Calculated properties

With r²SCAN, we obtain for CrCu2Ba2O5 (Immm, no. 71) a largest spin moment on one atom of 3.300 μB.